Calculated properties

Crystal; Space group; Case; Theory; Remark; Result
AuAgCs2Cl2Br4; #139; -; mBEEF; doubtful: it includes the strain energy of another functional's geometry; ΔH_f -1.23 eV atom⁻¹
Cd2STe; P3m1; -; GGA-PBEsol; -; calculated energy gap between occupied and unoccupied states 0.000 eV
AlGaS3; #155; antimony replacing sulfur (site 1 of 2), sublattice concentration 1/24; r²SCAN; -; substitutional energy 3.28 eV
GaCrV3Ta3; #146; -; MACE-MPA-0 (machine-learned potential); -; "shear sound speed (polycrystalline) 2.325 km/s; Debye temperature from elastic constants 313.6 K"
CaWO4 (calcium tungstate); #15; niobium replacing tungsten, sublattice concentration 1/4; PBEsol+U; -; "total magnetic moment per cell 1 Bohr magnetons; largest local magnetic moment (spin contribution) 0.143 Bohr magnetons"
scheelite-type barium tungstate; #88; indium replacing tungsten, sublattice concentration 1/8; r²SCAN; -; "total magnetic moment per cell 3 Bohr magnetons; largest local magnetic moment (spin contribution) 0.647 Bohr magnetons"
NbTl2CsTe4; #121; (001) slab, 18.0 Å thick; r²SCAN; -; E_vac − E_VBM 5.50 eV
cubic antiperovskite Ca3GeO; #221; barium replacing calcium, sublattice concentration 1/21; LDA; doubtful: it includes the strain energy of another functional's geometry; substitutional energy 1.11 eV